Computed values

[the free ion's multiplets] orthorhombic Sm₂Os₂Al in Immm, orthorhombic: 300 K effective moment of the f-block ion in the free-ion limit = 1.6 Bohr magnetons